According to PBEsol, a film, in (10-10) orientation, of Sr2MgH6 (about 9 Å thick, orientation given in the ordered crystal's axes, with bromine in place of the outermost hydrogen) has an ionization energy of 4.47 eV. At the PBE level, the (0001) surface of dhcp cobalt (6.1 Å slab) shows a computed band gap of 0.00 eV. Measurements on bulk Co (phase not stated) find a band gap of 0 eV (a metal, no gap). At the HSE06@PBE level, the point defect v_Ge^0 in alpha-quartz germanium dioxide (supercell of 27 atoms) shows a computed energy of the lowest unoccupied state relative to the highest occupied state of 2.072 eV, a net spin magnetic moment per cell of 4 μB and a highest spin magnetic moment among all atomic sites of 0.613 μB. According to LDA, Se2SiO6 (space group P21/c, #14) has an E_form of -1.72 eV/atom.